Simulation summary

transition-state theory on rev-vdW-DF2//r2SCAN+rVV10 gives the reaction O-H* + Ru(tmm)(CO)3 → O-Ru(CO)3(tmm·H)* (Ru(tmm)(CO)3 = tricarbonyl(trimethylenemethane)ruthenium) at a full inhibitor layer of butanoic acid (bound by nPrCOOH + OH* → C4H7O2* + H2O; 3.4 per nm²) on amorphous SiO2 with 4.1×10¹⁴ OH/cm² (1.45 nm² cell, gas at 10 Pa) (remark: not checked against measurements; an unconfirmed saddle; one patch of a glass that a learned potential made; the product can fall back, so it assumes a further step that takes 1 s; the slab has a lower form; with estimated vibrations) a log10 of the net rate per site in s⁻¹, ignoring competing reactions (150 °C) of -27.0, a log10 of the net rate per site in s⁻¹, ignoring competing reactions (250 °C) of -24.6 and a log10 of the net rate per site in s⁻¹, ignoring competing reactions (350 °C) of -23.0.